Calculated properties

We ran HSE06 on r2SCAN geometries on an O atom (neighbours Ga at 1.81 Å (which has 4 O), Ga at 1.85 Å (4 O), Ga at 2.01 Å (4 O); 2.73 Å from the defect) at an O vacancy (charge +1; the missing O was bonded to 3 Ga; nearest metals Ga at 1.7 Å, Ga at 1.9 Å, Ga at 2.5 Å, Ga at 3.0 Å and Ga at 3.5 Å) in amorphous Ga$_2$O$_3$ (remark: not checked against measurements; a learned potential made the glass; this form is never the stable one in HSE06) and found that its Fermi contact coupling A$_{iso}$ of ¹⁷O is -37.9 MHz, its oxygen-17 principal hyperfine parameter A of smallest magnitude is -27.2 MHz, its intermediate-magnitude ¹⁷O A-tensor principal component is -27.3 MHz and its principal value of A(¹⁷O) with the largest magnitude is -59.2 MHz.
When the gas-phase ion-pair formation e⁻ + GeH3(NHMe) → GeH2(NHMe)⁺ + H⁻ + e⁻ is calculated with CCSD(T)//ωB97X-D3(BJ) (remark: not checked against measurements), the thermochemical threshold at 0 K is 9.26 eV.
When the reaction Mo(CO)6 → Mo(CO)6* (between the inhibitors) at a full inhibitor layer of butyl(dimethylamino)dimethylsilane (bound by SiMe2(nBu)(NMe2) → SiC8H20N* + ½ H2; 2.0 per nm²) on bare W(110) (1.48 nm² cell, gas at 10 Pa) is calculated with transition-state theory on optB88-vdW//r2SCAN+rVV10 (remark: not checked against measurements; from a constrained structure, not a true saddle; the inhibitors move aside, over an unknown barrier; the top may be a constrained point on the way into the layer; with estimated vibrations), the log10(net TOF / s⁻¹) at 150 °C, without competing reactions is -16.7, the log10(net TOF / s⁻¹) at 250 °C, without competing reactions is -13.9 and the log10(net TOF / s⁻¹) at 350 °C, without competing reactions is -12.0.
We ran r2SCAN on HSE06 geometries on the (C$_\text{Si}$–Cu$_\text{i}$) defect complex in alpha-quartz silicon(IV) oxide (charge +2, spin 1/2, about C1 symmetry, nucleus: O with 2 Si at 1.62 to 1.64 Å, 2.49 Å from the atom with the most spin) and found that its ¹⁷O quadrupole coupling constant is -4.63 MHz and its net unpaired spin inside the atomic Voronoi polyhedron is 0.010 electrons.
When Si3Ge (P-4m2) with As on 2.08% of the Si sites (7.5×10²⁰ cm⁻³) (ordered alloy, periodic array of neutral dopants, site beside 2 Si and 2 Ge, at the undoped r2SCAN lattice, site symmetry mm2, no spin-orbit coupling) is calculated with LAK on r2SCAN geometries (remark: not checked against measurements; another form is close in energy, and other methods may prefer it; the sampled k-points may miss some valleys), the E$_F$ relative to the CB edge (undoped host, equal number of excess electrons, jellium countercharge) is 0.359 eV.
When the initial uptake of (1-ethyl-1,4-cyclohexadiene)(ethylbenzene)ruthenium after the inhibitor butanethiol (100 Pa; a full layer wherever it stays) on bare TiN(100) versus amorphous Si3N4 with 4.3 NH2 and 4.3 NH per nm² (precursor at 10 Pa) is calculated with transition-state theory on rev-vdW-DF2//r2SCAN+rVV10 (no better than guessing on published processes) (remark: this method missed its lab check on sticking probabilities; first steps on ideal surfaces, not a film's selectivity; one patch of a glass that a learned potential made; the limits are for a further step that takes 1 s or no time; the slab has a lower form; this approach missed its lab check on selectivity; uptake on Si3N4 is rough; uptake on TiN(100) may be too low), the lower limit of log10 of the uptake rate on TiN(100) over that on Si$_3$N$_4$ at 150 °C is -66.5, the lower limit of log10 of the uptake rate on TiN(100) over that on Si$_3$N$_4$ at 250 °C is -53.5, the lower limit of log10 of the uptake rate on TiN(100) over that on Si$_3$N$_4$ at 350 °C is -44.7, the upper limit of log10 of the uptake rate on TiN(100) over that on Si$_3$N$_4$ at 150 °C is -60.4, the upper limit of log10 of the uptake rate on TiN(100) over that on Si$_3$N$_4$ at 250 °C is -49.3 and the upper limit of log10 of the uptake rate on TiN(100) over that on Si$_3$N$_4$ at 350 °C is -41.7.
When Pca2₁ Hf$_{0.5}$Zr$_{0.5}$O$_2$ with 6.25% Ga on cation sites, compensated by vacancies on 1.56% of O sites ((001) film, in-plane biaxial strain +1%, a single quasi-random Hf$_{15}$Zr$_{15}$Ga$_2$O$_{63}$ configuration, best (lowest) unconstrained path found for reversing P in 32 f.u.) is calculated with r2SCAN+rVV10 (remark: not checked against measurements; the path passes a structure below both polar states), the ΔE$_{sw}$ (switching barrier) is 21.9 meV per formula unit.
When the reaction SiHBr2* → SiHBr* + Br* on Si-terminated ZrSi2(021) (axes c < a < b) is calculated with harmonic transition-state theory on RPBE//rev-vdW-DF2, the log10 of the rate constant of the forward reaction in s⁻¹ at 200 °C is 6.6, the log10 of the rate constant of the forward reaction in s⁻¹ at 300 °C is 7.7, the log10 of the rate constant of the forward reaction in s⁻¹ at 400 °C is 8.5 and the log₁₀(k_−1/s⁻¹), reverse step, per site with θ = 1 for each reacting adsorbate, T = 300 °C is 1.5.